First-principles data

According to B3LYP-D4/C-PCM with no outer waters, the uncharged aqueous species [Ba(C₂O₄)(H₂O)₈] (tricapped trigonal prismatic, singlet, ligand bound by 1 carboxyl O; ligand, in any protonation state: oxalate) has a bond length from Ba to the ligand's carboxyl O of 2.793 Å, a shortest bond length from Ba to water of 2.809 Å and a longest bond length from Ba to water of 3.009 Å.